Simulation summary

According to r2SCAN+rVV10//rev-vdW-DF2, the reaction Ir(C2H4)(Cp)* → Ir(Cp)* + C2H4* on Al/Ir-terminated IrAl(110) (remark: this method puts whole depositions too far uphill) has a reaction energy E_rxn, non-interacting separate adsorbates of -0.42 eV.
At the optB88-vdW//rev-vdW-DF2 level, P-P bond scission in adsorbed P2 to give 2 P* on Ru(10-15) (remark: not checked against measurements) shows a reaction energy E_rxn, non-interacting separate adsorbates of -1.75 eV.
At the rev-vdW-DF2 level, the reaction SiHOCH3* → SiOCH3* + H* on Si-terminated TaSi2(10-12) (remark: not checked against measurements; the surface itself rearranges) shows a reaction energy E_rxn, non-interacting separate adsorbates of -0.15 eV.
At the rev-vdW-DF2 on r2SCAN+rVV10 geometries level, the reaction Si-N + HCl → Si-Cl + H-N of one molecule with one Si-N bond in glassy Si3N4 (one bond chosen for a low-lying TS, d(Si–N) = 1.77 Å, ∠Si–N–Si = 108° and 123° from this bond, 4 N on the attacked Si, 3 Si on the leaving N) (remark: the same calculation in r2SCAN+rVV10 missed its lab check on reaction energies; a learned potential made the glass; the molecule splits at another bond first; the attacked bond doesn't fully break) shows a reaction energy relative to the gas-phase molecule and the pristine glass (negative = exothermic) of 1.40 eV.
According to r2SCAN+rVV10//rev-vdW-DF2, the elementary step CH3CH2OH* → CH3CHOH* + H* on F-covered Ir(111) with 11.6 preadsorbed F atoms per nm² (1.03 nm² surface supercell) (remark: not checked against measurements) has a reaction energy E_rxn, non-interacting separate adsorbates of -0.12 eV.
According to RPBE//rev-vdW-DF2, the elementary step NH3* + I* → NH2* + HI* on Al/Sc-terminated Al3Sc(111) (remark: not checked against measurements) has a reaction energy E_rxn, non-interacting separate adsorbates of 1.46 eV.
At the PBE0-D3(BJ) on r2SCAN+rVV10 geometries level, the reaction Si-C + NH3 → Si-NH2 + H-C of one molecule with one Si-C bond in a-SiBCN (8 at.% H, Si28B24N54C8H10 supercell) (lowest obtained in a survey of bonds of the same type) (remark: the same calculation in r2SCAN+rVV10 missed its lab check on reaction energies; the glass is a bond-switching model; this glass's gap and easiest reactions may be those of defects; the attacked bond doesn't fully break) shows a reaction energy relative to the gas-phase molecule and the pristine glass (negative = exothermic) of -2.65 eV.
At the optB88-vdW//r2SCAN+rVV10 level, the reaction O-H* + Ru(EtCp)(NC4H4) → O-Ru(EtCp)* + pyrrole (Ru(EtCp)(NC4H4) = (ethylcyclopentadienyl)(pyrrolyl)ruthenium) on a-MoO3 surface (4.1 OH nm⁻²) representing the native oxide of molybdenum (1.46 nm² surface unit cell) (remark: not checked against measurements; one patch of a glass that a learned potential made) shows an overall reaction energy, separated reactants to separated products of -0.72 eV.
At the rev-vdW-DF2 level, the reaction SiH2I* → SiHI* + H* on Si-terminated TiSi(210) (axes b < c < a) (remark: not checked against measurements) shows a reaction energy E_rxn, non-interacting separate adsorbates of 0.04 eV.
At the rev-vdW-DF2//r2SCAN+rVV10 level, the reaction GaCH3(g) + H* → GaH(CH3)* (insertion in a surface bond) at a surface Al atom on hydrogen-covered AlN(0001) (0.75 ML H coverage, 1.00 nm² surface cell) (remark: not checked against measurements; other bonds change too) shows an E(product) − E(separated reactants) of -2.43 eV.
According to rev-vdW-DF2, scission of chemisorbed CHNH into adsorbed HCN and adsorbed H on CsCl-type RuSi(110) with Ru/Si termination (remark: not checked against measurements) has a reaction energy E_rxn, non-interacting separate adsorbates of 0.60 eV.
At the rev-vdW-DF2//r2SCAN+rVV10 level, the reaction [C5H13O2Si]* + Mo(PhEt)2 → [C5H13O2Si]Mo(PhEt)* + PhEt (Mo(PhEt)2 = bis(ethylbenzene)molybdenum) at a full inhibitor layer of trimethoxy(propyl)silane (bound by Si(nPr)(OMe)3 → SiC5H13O2* + CH2O* + ½ H2; 2.0 per nm²) on bare Mo(110) (1.54 nm² cell) (remark: not checked against measurements) shows an overall reaction energy, separated reactants to separated products of 1.12 eV.